Calculated properties

formula	space group	system	theory	remark	highest zone-center phonon frequency [cm-1]
Zn3Hg3Se5Te	P3m1	-	DFT (r2SCAN)	without LO-TO splitting	225
CaMn2P2	P-3m1	-	HSEsol	doubtful: it relaxed to a cell whose proportions differ from the given one's by over 8%; without LO-TO splitting	283
Y3Ge2	R-3m	-	DFT (LDA)	without LO-TO splitting	205
NS2O	P-1	at 2 GPa	PET-OMAD-S+D3(BJ) (machine-learned potential)	without LO-TO splitting	1137